Task: estimate the LAK + Landauer transport result for interstitial O at the asymmetric 35.4° grain boundary (1 -4 1)/(-11 -4 5) (Σ27) in fcc Ir (site ranked 3 of 123 from the most stable by a learned potential, 1.06 solute atoms per nm²) (remark: the same calculation in r2SCAN missed its lab check on pure metals' clean boundaries; the solute changed the boundary's structure).
Answer: specific resistance added to the clean boundary's 0.003 fΩ m², specific resistance 0.652 fΩ m², mean electron reflection probability (incident from the (1 -4 1) grain) 57.0 %, mean electron reflection probability (incident from the (-11 -4 5) grain) 56.2 % and Landauer conductance per area 0.8686 ×10¹⁵ S/m²